crystal	symmetry	functional	enthalpy of formation [eV/atom]
MnCoAl2	I4/mmm	r2SCAN	-0.35